Simulation summary

Calculations on the etch step (*O)3SiF + H2O(g) → (*O)2SiF(OH) + *OH (H2O breaking the Si-O back bond) on SiO<sub>2</sub>(101) (α-cristobalite) with a surface hydroxyl density of 4.9 nm⁻² in the form of single silanols (1.63 nm² surface cell) with transition-state theory on r2SCAN+rVV10 (remark: this method missed its lab check on barriers; a higher saddle may lie on the way) yield a log10 r (r in s⁻¹ per free site) from the gas phase at 1 Torr, 250 °C of -7.3, a log10 r (r in s⁻¹ per free site) from the gas phase at 1 Torr, 600 °C of -3.4, a log10 of the first-order rate constant in s⁻¹ for reaction of the adsorbed reactant at 25 °C of -14.5, a log10 of the first-order rate constant in s⁻¹ for reaction of the adsorbed reactant at 250 °C of -3.0 and a log10 of the first-order rate constant in s⁻¹ for reaction of the adsorbed reactant at 600 °C of 3.1.

Calculations on the reaction PH3(g) + H* → PH2* + H2(g) (exchange with a surface group; the two bonds swap partners) at a surface Si atom on H-covered Si(001)-2×1, strained by +3.0% in its plane (2.51 nm² cell) with transition-state theory on HSE06-D3(BJ)//r2SCAN+rVV10 (remark: not checked against measurements) yield a log10 r (r in s⁻¹ per free site), from the gas phase at 1 Torr and 400 °C of -10.8, a log10 r (r in s⁻¹ per free site), from the gas phase at 1 Torr and 600 °C of -7.6, a log10 r (r in s⁻¹ per free site), from the gas phase at 1 Torr and 800 °C of -5.5, a log10 r (r in s⁻¹ per free site), from the gas phase at 1 Torr and 1000 °C of -4.0, a log₁₀ of the first-order rate constant for reaction from the adsorbed state, in s⁻¹, at 400 °C of -3.7 and a log₁₀ of the first-order rate constant for reaction from the adsorbed state, in s⁻¹, at 600 °C of -0.1.